Simulation summary

| crystal | space group | theory | highest longitudinal-optic (LO) polar mode frequency [1/cm] |
|---|---|---|---|
| NaPb2IO6 | P21/c | DFT-r2SCAN | 706 |
| lanthanum dioxymonocyanamide | P6_3/mmc | DFT-r2SCAN | 2189 |
| BiNiB3O7 | Aem2 | r2SCAN+U and HSE06 | 1316 |
| barium hexahydroxocuprate(II) | P2_1/c | r2SCAN and HSE06 | 3714 |
| AgGaSnTe4 | I-4 | r2SCAN and r2SCAN+rVV10 | 212 |
| B-vanadium pentoxide | - | DFT-r2SCAN | 1008 |
| Zr3N4 | Fd-3m | DFT-r2SCAN | 710 |
| indium manganite | P6_3cm | r2SCAN+U and HSE06 | 738 |
| Ba12 Cl5 F19 | P-62m | DFT-r2SCAN | 350 |
| K1 S4 Si1 Y1 | P2_1 | DFT-r2SCAN | 594 |
| As2 Ba2 O1 Zn2 | P6_3/mmc | DFT-r2SCAN | 457 |
| Ba1 Mg2 O7 Sn2 | I4/mmm | DFT-r2SCAN | 776 |